{"compound": "Ga4NP2As", "space_group": "P-4m2, tetragonal", "method": "r2SCAN", "a [Å]": 3.744, "unit-cell edge length c [Å]": 10.41}
{"compound": "CaZnS2", "space_group": "Pmmn, orthorhombic", "method": "WC", "remark": "doubtful", "harmonic mean of the directional hole effective masses [m_0]": 0.489}
{"compound": "Ti3CrPt12", "space_group": "P4/mmm", "method": "r2SCAN", "a [Å]": 3.917, "unit-cell edge length c [Å]": 15.67}
{"compound": "K4AgAuP2", "space_group": "C2/m, monoclinic", "system": "Au_{i}^{×}, 32-atom cell, from the pure elements", "method": "SevenNet-l3i5 (machine-learned potential)", "formation energy E_f [eV]": 0.64}
{"compound": "AgMnBr3", "space_group": "C2/m, monoclinic", "system": "(110) surface plane, 11.5 Å film", "method": "HSE06", "electron affinity χ [eV]": 3.69}
{"compound": "Sr2IrPt3Ge4", "space_group": "C222, orthorhombic", "system": "La_{Sr}, 1 in 6", "method": "r2SCAN", "substitution energy [eV]": -0.92}
{"compound": "MgTa4Rh5", "space_group": "P4/mmm", "system": "(101) surface, 11.4 Å film", "method": "HSE06", "electron work function [eV]": 4.03}
{"compound": "Y2SnC", "space_group": "P63/mmc, hexagonal", "system": "(10-10) surface plane, 9.3 Å film", "method": "WC", "electron work function [eV]": 2.26}